## ZnHg$_{2}$CdTe$_{4}$ (P$\bar{4}$m2)
HISS+SOC results
calculated largest energy gap near the Fermi level: 0.755 eV
calculated E$_{LUMO}$ − E$_{HOMO}$: 0.755 eV